Calculations on V_O near the a-HfO2/1L-WS2 interface (6.1 Å into the amorphous HfO2 from interface 1, total charge 0, reaction: the O vacancy + H2 → 2 H on its cations) with r2SCAN+rVV10 + harmonic transition-state theory (remark: one path at one site in one model; the H2 is bound to the site; only H's modes are counted; no tunnelling; not checked against measurements) yield a kinetic isotope effect on the reverse rate, hydrogen over deuterium (at 125 °C) of 1.7 and a kinetic isotope effect on the reverse rate, hydrogen over deuterium (at 400 °C) of 1.5.
With r2SCAN + harmonic transition-state theory, we obtain for a Si3≡Si• dangling bond near the Al2O3/Si(001) interface (0.5 Å into the Si from interface 2, the lower (001) face of Si against Al2O3, total charge +1, reaction: Si-H → bare Si + H in a nearby bond) (remark: one path at one site in one model; only H's modes are counted; no tunnelling; the same calculation in HSE06 missed its lab check) a kinetic isotope effect on the reverse rate, hydrogen over deuterium (at 125 °C) of 1.9 and a kinetic isotope effect on the reverse rate, hydrogen over deuterium (at 400 °C) of 1.6.
With r2SCAN + harmonic transition-state theory, we obtain for a dangling bond of O3≡Si• type near the SiO2/Si0.5Ge0.5(001) interface (Si0.5Ge0.5 strained to Si) (3.6 Å into the amorphous SiO2 from interface 2, total charge 0, reaction: Si-H + HF → Si-F + H2) (remark: one path at one site in one model; only H's modes are counted; no tunnelling; not checked against measurements) a kinetic isotope effect on the reverse rate, hydrogen over deuterium (at 125 °C) of 1.4 and a kinetic isotope effect on the reverse rate, hydrogen over deuterium (at 400 °C) of 1.7.